Computed values

Formula & Functional & Adiabatic detrapping energy of the first captured electron [eV] & Relaxation energy (1st e⁻) [eV] & Optical trap depth E_opt for the first electron [eV] & Binding energy E_bind [eV] \\
\hline
threefold vacancy beside Sn in HfO2 at Δμ(O) = −3 eV & VASP (PBEsol, Makov-Payne) & 1.80 & 1.35 & 3.15 & 0.393 \\